{"formula": "the reactant complex of the gas-phase reaction HfCp2Cl2 + SiH(OSiH3)3 → Hf(Si(OSiH3)3)Cp2Cl + HCl", "case": "singlet; second reactant: a molecular model of a hydride; surface modeled: silica", "xc": "ωB97X-D3(BJ)", "S − ΣS(free reactants) at 298 K, 1 bar [J/(mol K)]": -183.6, "sum of Hirshfeld atomic charges Σq over the fragment from reactant 1 [e]": 0.11}
{"formula": "beta-Si₃N₄", "sg": "P6₃/m", "case": "Mg substitutional on Si neighboring a C substitutional on Si, charge -2, C1 symmetry, local vibrational mode: the highest of 3 found about its light atoms, mainly a stretch of N-C", "xc": "RPBE at r2SCAN's lattice", "remark": "further local modes may be missing", "ω_harm [cm^-1]": 1420}
{"formula": "polar orthorhombic (Pca21) ZrO2 with Sc on 18.8% of the cation sites and compensating vacancies on 4.69% of the O sites", "case": "stress-free, one quasi-random Zr26Sc6O61 cell, single domain, axis 1 the long one and 3 along the polarization as counted from fluorite", "xc": "HSE06 hybrid DFT", "remark": "not checked against measurements; the polar phase is strongly distorted; a more distorted form of the stress-free polar phase is lower", "stiffness coefficient C44 [GPa]": 47, "stiffness coefficient C55 [GPa]": 51, "stiffness coefficient C66 [GPa]": 78}
{"formula": "[Mn(NH₂OH)(OH)(H₂O)₄]⁺ in aqueous solution", "case": "octahedral, sextet, ligand bound by 1 amine N, protonated at O on N; ligand, in any protonation state: hydroxylamine", "xc": "B3LYP-D4/C-PCM with 12 explicit outer waters", "d_av(Mn–N_amine) [angstrom]": 2.327, "mean Mn–OH bond distance [angstrom]": 2.114, "average Mn–OH₂ bond length [angstrom]": 2.253, "no. of H-bonds donated to outer H₂O": 8, "number of hydrogen bonds donated to the solute by outer-shell water molecules": 6}